1. Co3PtSi4 [R3, No. 146], +2% [0001] uniaxial strain, lateral dimensions fixed: DFT-PBEsol density of states within about 0.2 eV of the Fermi level 0.450 states/eV per atom